cubic Y2O3 (space group Ia-3), F on O's site next to F on O's site, charge 0; DFT-r2SCAN; Bader charge on a single Y atom at 1.7 Å from the defect centre 2.00 e; Bader charge on a single Y atom at 2.6 Å from the defect centre 2.12 e; mean QTAIM charge q(O) of 2 atoms 2.7 Å from the centre of the defect -1.47 e; Bader charge on a single Y atom at 2.8 Å from the defect centre 2.23 e; Bader charge on a single O atom at 2.9 Å from the defect centre -1.46 e; Bader charge on a single Y atom at 3.2 Å from the defect centre 2.04 e
hexagonal TaN (space group P-62m, no. 189), Y_{Ta}, energetically preferred site among the inequivalent ones; DFT-r2SCAN; partial charge on yttrium from Bader analysis 1.76 e; Y magnetic moment 0 μ_B; defect relaxation volume 6.6 Å^3; d_min(Y-N) 2.27 Å; d_min(Y-Ta) 2.93 Å